Sc3Zn3O (Fd-3m, cubic) by r²SCAN → permittivity at 633 nm (ε1) -4.6, permittivity at 633 nm (ε2) 16
NbAuAl (P-6m2, hexagonal) by r²SCAN → permittivity at 633 nm (ε1) 4.6, permittivity at 633 nm (ε2) 23